Within DFT-r2SCAN, a film, in (001) orientation, of cobalt aluminide (around 12 Å in thickness, indices relative to the ordered structure's axes, outermost Al exchanged for Ag) (remark: doubtful) is found to have a work function Φ of 4.48 eV.